DFT results

## α-cristobalite SiO2(101) with a single-silanol density of 4.9 nm⁻², band of the bend of OH bonded to Si (2 modes per cell) at the reacting site after the step O-H* + Si(nPr)Cl3 → O-Si(nPr)Cl2* + HCl, cell area 1.6 nm²
PBEsol results
remark: not checked against measurements; the product may have lower forms; less sure, as it couples to atoms that were held; rough, from few k-points
IIR per cell (in-plane, x + y): 230 km/mol